[PBE+D3] Ge2N2O (Cmc21), (010) surface, 8.7 Å film (remark: doubtful: it includes the strain energy of another functional's geometry): surface formation energy = 1.59 J/m^2
[LDA] IrMn (110) (#123), t_film = 9.2 Å (remark: doubtful): calculated E_gap = 0.00 eV
[BLYP] MgCdZn3Se5 (100) (#44), t_film = 8.2 Å: ionisation energy = 5.42 eV
[RPBE] L10 FePd (P4/mmm), (110) surface, 9.4 Å film: calculated E_gap = 0.00 eV
[PBEsol] GaAlP2 (P-4m2), neutral P interstitial, 32-atom cell, from the pure elements: defect formation enthalpy ΔH_f = 3.05 eV
[PW91] TiSi (Cmmm), (010) surface, 12.5 Å film: calculated E_gap = 0.00 eV; vs observed: bulk TiSi (Pnma): band gap 0 eV (metallic, no gap)
[LDA] gallium niobate (GaNbO4) (#12), (100)-oriented surface, t_film = 11.9 Å: calculated minimum direct band gap = 3.267 eV
[PBE] Al2In4P2As3Sb (#1): cell volume per atom = 27.3 Å³ per atom
[PBEsol] HfTi2N3 (C2/c), (010) surface, 4.6 Å film: workfunction = 3.34 eV
[PBEsol] Cs4Sn3PbF12 (#229): formation enthalpy = -2.45 eV atom⁻¹
[PBE] GeSi4C4Sn (#8), neutral C vacancy (V_C) (site 1 of 4), 30-atom simulation cell, with respect to the elemental phases: defect formation enthalpy ΔH_f = 0.88 eV
[PBEsol] Hf2TiC3 (#164), neutral Ti vacancy (V_Ti), 24-atom simulation cell, with respect to the elemental phases: defect formation enthalpy ΔH_f = 9.35 eV
[PBE] 4H-germanium (0001) (#194), 6.6 Å slab, dangling bonds saturated with H: surface energy γ relative to the bulk crystal and gas-phase H2 = 0.276 J/m^2
[PBE] AlIr (11-20) (#166), t_film = 4.2 Å (remark: doubtful: it includes the strain energy of another functional's geometry): surface formation energy = 2.11 J/m^2
[PBE] Na2MnCl4 (010) (#55), t_film = 18.1 Å: surface formation energy = 0.22 J/m^2
[r2SCAN] InGaAlP3 (#20): formation enthalpy = -0.53 eV atom⁻¹